Computed values

Y3TiAl2O9 [P-3m1], keeping the La3TiAl2O9 lattice
functional: PBEsol+DMFT
largest lasting moment of a d shell in the paramagnet: 0.899 μB
largest instantaneous moment of a d shell: 1.369 μB

Rb2NbBr2I4 [I4/mmm]
functional: PBEsol+DMFT
largest lasting moment of a d shell in the paramagnet: 0.983 μB
largest instantaneous moment of a d shell: 1.726 μB

W2MoSe6 [P-6m2], ε_biax = -0.75% in the (0001) plane
functional: PBEsol+DMFT
largest lasting moment of a d shell in the paramagnet: 0.076 μB
largest instantaneous moment of a d shell: 1.746 μB

Co3Pt5 [Pmm2]
functional: PBEsol+DMFT
largest lasting moment of a d shell in the paramagnet: 1.444 μB
largest instantaneous moment of a d shell: 1.862 μB
mass enhancement of the quasiparticles: 2.785